Cr2BC [Cmcm] by DFT (r2SCAN) → formation energy -0.2 eV atom⁻¹
CuO [C2/c] by r2SCAN+U → site magnetic moment (max.) 0.65 Bohr magnetons, magnetization 0.00 T, energy change from FM to the most stable non-FM ordering -68 meV per magnetic atom [measured: CuO (phase not stated): ordered moment 0.68 μB (for Cu, very low temperature)]
MnFeHfN₃ (manganese iron hafnium nitride) [Pmm2] by DFT (r2SCAN) → D_calc 8.22 g cm⁻³, E_compound − E_competing phases 77 meV atom⁻¹, cohesive energy (E_coh) 5.65 eV atom⁻¹, electronic density of states at the Fermi level N(EF) 0.23 per eV per atom
manganese bromide [R3̄] by r2SCAN+U+rVV10 → B0 21 GPa [measured: MnBr2 (P-3m1): bulk modulus 18.7 GPa]
CuAlSn2 [C2] by DFT (r2SCAN) → electronic density of states at the Fermi level N(EF) 0.12 per eV per atom
intermetallic CsNi₃Ag₅ [P4/nmm] by DFT (r2SCAN) (remark: the magnetic order is undecided) → magnetic moment per atom 0.2 μB per atom
ScWAs₃ (scandium tungsten arsenide) [C2/m] by r2SCAN+rVV10 → D_calc 7.94 g cm⁻³, E_compound − E_competing phases 224 meV atom⁻¹, cohesive energy (E_coh) 4.84 eV atom⁻¹, electronic density of states at the Fermi level N(EF) 0.41 per eV per atom
Mo₆Fe₅BeB₆ (molybdenum iron beryllium boride) [Pmn2₁] by DFT (r2SCAN) → shear modulus G 168 GPa, Young's modulus of elasticity 416 GPa
Ca₃CrO₄ (calcium chromium oxide) [Pmmm] by hybrid DFT (HSE06) → computed minimum direct band gap 2.21 eV
ZrNb₂N₂ (zirconium niobium nitride) [P6₃/mmc] by DFT (r2SCAN) → B0 259 GPa
C21N [P-1], no spin by r2SCAN+rVV10 → volume per atom 9 Å^3/atom
intermetallic RuCuZn₂ [Cmcm] by DFT (r2SCAN) → D_calc 9.53 g cm⁻³, E_compound − E_competing phases 50 meV atom⁻¹, cohesive energy (E_coh) 3.37 eV atom⁻¹, electronic density of states at the Fermi level N(EF) 0.37 per eV per atom